First-principles data

With DFT (LDA), we obtain for NaI (space group Fm-3m) (at 0.5 GPa) a reciprocal of the direction-averaged inverse hole effective mass of 0.689 m₀.